{"compound": "rock-salt ZrN", "space_group": "Fm-3m", "system": "(001) surface, 11.4 Å film", "method": "PBEsol", "surface energy [J/m²]": 1.60}
{"compound": "MoCrSi₂", "space_group": "#4", "system": "(001) slab, 9.4 Å thick layer", "method": "PBEsol", "surface energy [J/m²]": 2.50}
{"compound": "ordered Ga₀.₅Al₀.₅N", "space_group": "#160", "system": "(112̄0) slab, 6.3 Å thick layer", "method": "PBE", "surface energy [J/m²]": 1.93}
{"compound": "GeC₅Si₂", "space_group": "#8", "system": "(010) slab, 7.5 Å thick layer", "method": "r²SCAN", "surface energy [J/m²]": 2.62}
{"compound": "YAgIn", "space_group": "#107", "system": "(110) slab, 7.4 Å thick layer", "method": "PET-OMat-S (machine-learned potential)", "surface energy [J/m²]": 0.66}
{"compound": "LaAu", "space_group": "#63", "system": "(010) slab, 22.7 Å thick layer", "method": "PBEsol", "surface energy [J/m²]": 0.81}
{"compound": "fluorite-type Al₂Cu", "system": "(111) slab, 6.6 Å thick layer", "method": "LDA", "remark": "doubtful: it includes the strain energy of another functional's geometry", "surface energy [J/m²]": 1.41}
{"compound": "pyrite iridium ditelluride", "system": "(001) slab, 13.1 Å thick layer", "method": "vdW-DF-cx", "remark": "doubtful: it includes the strain energy of another functional's geometry", "surface energy [J/m²]": 0.79}
{"compound": "Cd₂P₃I", "space_group": "#15", "system": "(001) slab, 14.7 Å thick layer", "method": "PET-OMAD-S+D3(BJ) (machine-learned potential)", "remark": "doubtful: the cell isn't fully relaxed", "surface energy [J/m²]": 0.99}
{"compound": "In3Ga2As3Sb2", "space_group": "R3m", "system": "(11-20) surface, 8.6 Å film", "method": "PET-OMat-S+D3(BJ) (machine-learned potential)", "surface energy [J/m²]": 0.58}
{"compound": "mercury(II) telluride (HgTe)", "space_group": "#154", "system": "(101̄0) slab, 6.9 Å thick layer", "method": "LDA", "remark": "doubtful: it includes the strain energy of another functional's geometry", "surface energy [J/m²]": 0.38}
{"compound": "nickel (Ni)", "space_group": "#225", "system": "(111) slab, 6.0 Å thick layer", "method": "WC", "remark": "doubtful: it includes the strain energy of another functional's geometry", "surface energy [J/m²]": 2.29, "measured": "Ni (Fm-3m): mean surface energy 2.28 J/m² (solid-vapor surface)"}